With DFT (PBE), we obtain for a nanosheet of GeBiInTe4 (remark: doubtful) a m_h* (harmonic average over directions) of 0.338 m0.
Calculations on K2CuSb (Cmcm) (-2% biaxial strain in the (001) plane) with PBE0 yield a calculated min. direct gap of 2.607 eV.